Simulation summary

HSE06 gives a substitutional N impurity at the O site (N(O)) (6-fold site) in orthorhombic La2CoO4 (1/16 substitution) a substitution energy of 4.3 eV.
PET-OMat-S (machine-learned potential) gives a substitutional Sn impurity at the Al site (Sn(Al)) (8-fold site) in LaPt4Al3 [No. 166] (1/21 substitution) a substitution energy of 2.3 eV.
HSE06 predicts that Fe substituting for Al in ScAlN2 [Pmc21] (1 in 8) (remark: doubtful: it includes the strain energy of another functional's geometry) has a substitution energy of 2.5 eV.
PBEsol gives a substitutional Hf impurity at the Sc site (Hf(Sc)) in NiAs-type ScTe (1/24 substitution) a substitution energy of 1.4 eV.
SevenNet-l3i5 (machine-learned potential) gives a substitutional S impurity at the Cl site (S(Cl)) (2-fold site) in K2NaIrCl6 [No. 87] (1/18 substitution) a substitution energy of 1.8 eV.
r²SCAN predicts that a substitutional C impurity at the N site (C(N)) in SrNbNO2 [No. 99] (1/8 substitution) has a substitution energy of 4.2 eV.
r²SCAN gives a substitutional Ta impurity at the Zr site (Ta(Zr)) in ZrTe [No. 187] (1/18 substitution) a substitution energy of 2.5 eV.
r²SCAN gives a substitutional Ru impurity at the Y site (Ru(Y)) (site 1 of 2) in bixbyite Y2O3 (1/16 substitution) a substitution energy of 8.6 eV.
LDA gives Au substituting for Hg (site 1 of 2) in Hg2GeSiAs4 [I-4] (1 in 8) (remark: doubtful: it includes the strain energy of another functional's geometry) a substitution energy of 0.9 eV.
PBEsol gives a substitutional B impurity at the Al site (B(Al)) in ZnAlSiN3 [No. 1] (1/6 substitution) (remark: doubtful: it relaxed to a cell whose proportions differ from the given one's by over 8%) a substitution energy of 1.8 eV.
LDA predicts that a substitutional Pb impurity at the Ag site (Pb(Ag)) in RbAg2PS2Se2 [No. 5] (1/8 substitution) (remark: doubtful: it includes the strain energy of another functional's geometry) has a substitution energy of 0.6 eV.
LDA gives a substitutional P impurity at the S site (P(S)) (site 5 of 7) in Ta2W2S7Te [No. 156] (1/21 substitution) (remark: doubtful: it includes the strain energy of another functional's geometry) a substitution energy of 2.4 eV.
r²SCAN+D3(BJ)-ATM gives a substitutional Si impurity at the C site (Si(C)) in YScCS [No. 186] (1/8 substitution) a substitution energy of 1.5 eV.
r²SCAN gives a substitutional Sb impurity at the Ge site (Sb(Ge)) in Pt3Ge2Si2 [No. 2] (1/10 substitution) a substitution energy of 0.4 eV.
PBEsol gives a substitutional Hf impurity at the Sn site (Hf(Sn)) in Sr2SnO4 [No. 138] (1/4 substitution) a substitution energy of -5.4 eV.
HSE06 predicts that a substitutional Zn impurity at the In site (Zn(In)) (site 1 of 6) in In6AlP6As [No. 160] (1/18 substitution) (remark: doubtful) has a substitution energy of 0.9 eV.
HSE06 predicts that a substitutional Mg impurity at the Al site (Mg(Al)) in tetragonal Pt3Al [No. 127] (1/8 substitution) has a substitution energy of 0.8 eV.
PBEsol predicts that Sb substituting for Cd in CdCr2S4 [I41/amd] (1 in 4) has a substitution energy of 2.1 eV.
HSE06 gives Bi substituting for Cu in L11 PtCu [R-3m] (1 in 16) a substitution energy of 0.6 eV.
PBEsol gives P substituting for C (site 3 of 3) in Si6C5Ge [C222] (1 in 20) a substitution energy of 0.5 eV.
HSE06+D3(BJ) predicts that a substitutional Sb impurity at the S site (Sb(S)) (site 1 of 6) in WVS3Se [No. 156] (1/18 substitution) has a substitution energy of 3.1 eV.
PBEsol gives a substitutional K impurity at the Ca site (K(Ca)) in K2NiF4-type Ca2SiO4 (1/10 substitution) a substitution energy of 5.1 eV.
r²SCAN predicts that a substitutional Ni impurity at the Au site (Ni(Au)) (7-fold site) in YScAu2Ge2 [No. 156] (1/8 substitution) has a substitution energy of -0.2 eV.
PBEsol predicts that Ti substituting for Ru in Ru2Al3 [I4/mmm] (1 in 10) has a substitution energy of 0.9 eV.